When the (001) surface of MnFe4Si3 in Cmcm (slab: large) is calculated with r2SCAN meta-GGA, the ΔE_COOH* (r2SCAN) is -1.37 eV.